First-principles data

* Mg2ZnCd2O5 (space group Imm2): r2SCAN mean electron mass 0.24 electron masses
* MgBeSe2 (space group I-42d, tetragonal): r2SCAN mean electron mass 0.38 electron masses